r2SCAN meta-GGA predicts that the Ca-B pair (Ca(Ga)–B(Ga)) in wurtzite GaN [P6₃mc] (charge -1, Cs symmetry, local vibrational mode: the 5th highest of 8 found about its light atoms, mostly of atoms other than the defect's B, in a phonon gap) (remark: its lab check passed, but had no case like this; the structure may be metastable in r2SCAN) has an isotope shift of the harmonic wavenumber (¹⁵N in place of ¹⁴N at an N 1.46 Å from the defect's B) of -8.1 cm-1. r2SCAN meta-GGA predicts that the Si-Si pair (Si(C)–Si(C)) in 4H-SiC [P6₃mc] (4H polytype, charge +2, Cs symmetry, local vibrational mode: the 3rd highest of 3, in a phonon gap) (remark: its lab check passed, but had no case like this) has an isotope shift of the harmonic wavenumber (³⁰Si in place of ²⁸Si at the defect's Si) of -8.1 cm-1.